Calculated properties

1. NH<sub>2</sub> adsorbed on the chlorine-terminated Si<sub>0.5</sub>Ge<sub>0.5</sub>(100) surface with a (2×1) dimer reconstruction and a single Cl on each dimer atom, coverage 0.82 per nm², reacted: its N on 1 Ge and 1 Si, inserted into a surface bond, and in the surface 1 Ge-Si bond opened: RPBE-D3//r²SCAN+rVV10 (remark: not checked against measurements; electrons probably enter the slab's conduction band, so it's sensitive to the cell and method; one random arrangement of the alloy; other products may be lower) adsorption energy with surface reaction, referenced to the gas-phase molecule (exothermic negative) -1.96 eV
2. polar Pca2₁ ZrO<sub>2</sub> containing Al on 6.25% of cation sites together with compensating O-site vacancies on 1.56% of O sites, (001) layer strained biaxially by -1%, random alloy modelled by a single Zr<sub>30</sub>Al<sub>2</sub>O<sub>63</sub> SQS, no domain walls, long axis as 1 and polarization direction as 3, fluorite taken as the nonpolar reference: LDA (remark: not checked against measurements) elastic constant C<sub>11</sub> 387 GPa, elastic constant C<sub>22</sub> 403 GPa, elastic constant C<sub>33</sub> 415 GPa, elastic constant C<sub>23</sub> 148 GPa, elastic constant C<sub>13</sub> 131 GPa, elastic constant C<sub>12</sub> 171 GPa
3. (Pb, H) co-doped anatase TiO<sub>2</sub> (1 Pb_Ti + 2 H_i in 8 f.u.), stress-free P2 cell, most stable atomic arrangement found, axes from the ideal anatase lattice (a ≤ b), evaluated for a single domain at 0 K with strain clamped: r²SCAN+rVV10 with PBEsol's Born charges and ε∞ (remark: this method missed its lab check) smallest principal value of the zero-frequency dielectric tensor 27.6, intermediate principal static dielectric constant 34.1, largest principal static dielectric constant 38.0
4. rhombohedral molybdenum disulfide, Cu substitutional on Mo (Cu<sub>Mo</sub>): r²SCAN+rVV10 with HSE06 band edges (remark: this method missed its lab check) most positive stable charge 0.00 e, minimum stable charge q<sub>min</sub> -2 e
5. amorphous-phase Ga<sub>2</sub>O<sub>3</sub>, O atom (bonded to 3 Ga; 2.63 Å from the defect) at interstitial H (charge +1; as a hydroxyl; nearest metals Ga at 2.4 Å, Ga at 2.5 Å, Ga at 2.7 Å, Ga at 3.1 Å and Ga at 3.3 Å): r2SCAN (remark: not checked against measurements; a learned potential made the glass; includes a lasting rearrangement of the glass; without the cell's charged background, about 0.2 eV higher per unit of positive charge; with the core hole its sign may differ) O 1s binding energy shift in the initial-state approximation, relative to the O mean in the pristine film -0.01 eV, initial-state O 1s core-level binding energy shift relative to the same atom in the defect-free structure -0.02 eV
6. InGaZnO4 [P2/m], Li on Zn's site next to N on O's site, Ga and Zn ordered in rows, charge -1, spin 1/2, on the O site with 2 Ga and 2 Zn at a mean 2.03 Å, about Cs symmetry, nucleus: Li with 4 O at 1.89 to 2.03 Å, part of the defect, 2.57 Å from the atom with the most spin: r²SCAN on HSE06 geometries ⁷Li isotropic hyperfine coupling constant -1.82 MHz, b(⁷Li) in A∥ = a + 2b 1.97 MHz, ⁷Li quadrupolar coupling constant C<sub>Q</sub> 0.07 MHz, net spin within the atom's Voronoi cell 0.008 electrons
7. C<sub>4</sub>RuSc<sub>3</sub> [#12], r2SCAN-relaxed structure, b < c < a: HSE06 resistivity times electron mean free path (same λ for all states, from the directional mean of the conductivity) 31.8 ×10⁻¹⁶ Ω m²
8. alumina (Al<sub>2</sub>O<sub>3</sub>) [#167], corundum prototype, 1D strain along the normal to (11-20), transverse lattice vectors frozen: r2SCAN (remark: past the first instability in r2SCAN) σ<sub>true</sub> at 15% tensile strain 42.7 GPa, σ<sub>true</sub> at 16.5% tensile strain 42.7 GPa, σ<sub>true</sub> at 18% tensile strain 36.7 GPa
9. second intermediate in the aqueous cleavage of the Si-Si bond of SiH2-SiH2 in the ring SiH2(SiH2)4 (a cluster model of amorphous silicon) by F⁻, 3 further explicit waters, etchant at 1 mol/L, associative path; at this point: with the bond broken and a new group on the center: ωB97M-V/SMD//B3LYP-D4 charge of the central Si in Knizia's intrinsic atomic orbital scheme 0.89 e, leaving Si atom charge (IAO) -0.35 e, WBI(Si–F, new bond) 0.54
10. hydroxylated m-HfO<sub>2</sub>(-111) with terminal and bridging OH coverages of 2.3 and 2.3 nm⁻², surface Hf atom (bonded to 6 O, and to Cl of the adsorbate; 1.6 Å below the adsorbate-free surface's top heavy atom) beside intact adsorbed MoO2Cl2, surface coverage 0.76 nm⁻²: HSE06 ΔSCF on r²SCAN+rVV10 geometries (remark: its lab check passed, but had no case like this; its calibration, in a metal, may not carry over; less sure for a transition metal in a compound) BE(Hf 4f7/2) relative to E<sub>vac</sub> of the surface prior to adsorption (single-line experimental calibration) 21.50 eV
11. uncoated TiN(100) substrate, ordered monolayer of the carboxylic acid C9H18O2 (R-COOH → RCOO* + ½ H2, R = octyl), molecules packed at 4.48 per nm², 2 to a cell: rev-vdW-DF2 (remark: not checked against measurements) grafting energy per molecule from the vapour onto the ungrafted surface (favourable when negative) -2.90 eV, monolayer formation energy per unit area from the uncoated surface and the gas (negative if favourable) -13.0 eV/nm², bare-substrate work function 3.19 eV
12. bare W(110) surface, reaction HfCp(NMe2)3 → C11H22HfN3* + H* (by C-H scission; HfCp(NMe2)3 = (cyclopentadienyl)tris(dimethylamido)hafnium) at a full inhibitor layer of diethyl sulfide (bound by Et2S → C2H5S* + C2H5*; 2.7 per nm²), less one molecule per cell,, 1.48 nm² supercell: r²SCAN+rVV10 (remark: an unconfirmed saddle; the inhibitors move aside, over an unknown barrier) C–H distance of the forming or breaking bond in the activated complex 1.59 Å, H–W distance of the forming or breaking bond in the activated complex 1.83 Å, C–W distance of the forming or breaking bond in the activated complex 3.23 Å